Computed values

1. Al₂PAs (P-6m2), Si dopant on an As site, 1 out of 9: r2SCAN+SOC (remark: doubtful: it includes the strain energy of another functional's geometry) substitution energy 1.6 eV
2. As₂S₂Se, nanosheet: optB86b-vdW electron affinity 3.7 eV
3. Hf₄CuGa (P4/mcc), (101) slab, 8.1 Å slab: r2SCAN density of states within about 0.2 eV of the Fermi level 0.923 states/eV per atom
4. Hf₆GaBi₂ (P-62m): LDA (remark: doubtful: it includes the strain energy of another functional's geometry) energy of formation -0.3 eV per atom
5. HfZr₃S₆Se₂ (P2/m), Lu dopant on a Zr site (site 3 of 3), 1 out of 6: r2SCAN+D3(BJ) lattice constant a 6.422 Å, lattice constant b 3.711 Å, lattice constant c 11.79 Å, mean distance from the doped site to its 6 nearest neighbours 2.667 Å, change in volume per atom -0.118 %
6. Ag₄AlInGa₂S₈ (C2/m): r2SCAN density 4.767 g/cm³, mean distance to the nearest neighbour 2.383 Å, lattice constant a 30.00 Å, lattice constant b 3.633 Å, lattice constant c 6.329 Å, β of the conventional cell 101.7 °
7. Ta₈Rh, slab cut parallel to the (110) plane, thickness t ≈ 14 Å: HSE06 work function 4.9 eV
8. TaNb₄Mn₅ (P4/mmm): PBEsol bulk modulus 243 GPa
9. SrAu₃ (R-3m), (11-20) slab, 9.3 Å slab: PET-OMat-S (machine-learned potential) surface energy 0.7 J/m²
10. MgTiFe₄ (F-43m), Ag dopant on a Mg site, 1 out of 4: r2SCAN (remark: doubtful) density of states within about 0.4 eV of the Fermi level 0.699 states/eV per atom, spin polarisation near the Fermi level -50.73 %, net spin moment of the cell 31.73 μB, largest spin moment on one atom 2.606 μB
11. Y₅Ge₃ (Fmmm), neutral Ge-site vacancy (9-fold site), 32-atom simulation cell, Y-rich chemical potentials: r2SCAN defect formation energy 0.9 eV
12. Hf₅Ti₂C₃N₄ (R3m): PET-OMAD-S (machine-learned potential) elastic constant C44 188.8 GPa, Poisson's ratio (Hill average) 0.225